First-principles data

compound; symmetry; system; functional; ionization energy [eV]; observed
Ag2PdSnF8; P-1; (110) face, terminated by F over F and F, from the bulk band edges; r²SCAN; 6.8; -
MnGeO3; C2/c; (110) surface, ending in O over Mn, from the bulk band edges; HSE06; 6.5; -
BaZn3(BO3)2F2; P-3; (0001) surface, ending in half a plane of Ba over F, from the bulk band edges; r²SCAN; 5.1; -
syngenite (K2Ca(SO4)2·H2O); -; (011) face, terminated by H (out of H2O) over O, OH (out of H2O) and O, from the bulk band edges; HSE06; 7.3; -
shandite Co3InSnS2; -; (01-12) face, terminated by S over 2 Co, from the bulk band edges; HSE06; 5.7; -
3R-MoTe2; R3m; (0001) face, terminated by Te over Mo, from the bulk band edges; r2SCAN+rVV10; 4.9; MoTe2 (P63/mmc): ionisation energy = 4.9 eV ((0001) face, photoemission)
marcasite FeTe2; -; (101) face, terminated by Te over Fe, from the bulk band edges; r²SCAN; 4.5; -
Rb2AgCl3; Pnma; (101) face, terminated by Ag over 2 Cl, from the bulk band edges; r2SCAN+rVV10; 6.3; -
BaCaFeF7; P2/c; (010) face, terminated by half a layer of F over 2 F, from the bulk band edges; HSE06; 9.7; -
cubic GeTe; Fm-3m; (311) surface, ending in half a plane of Ge over Te, from the bulk band edges; HSE06; 4.5; -
CuMnSbO6; P42nm; (100) face, terminated by 3 O over CuMnSb, pattern: 1 of 2 that end so, from the bulk band edges; r2SCAN+U; 7.9; -
La2Al4O9; Pbam; (100) face, terminated by La (out of LaAlO2) over AlO2 (out of LaAlO2) and 2 O, from the bulk band edges; r²SCAN; 3.1; -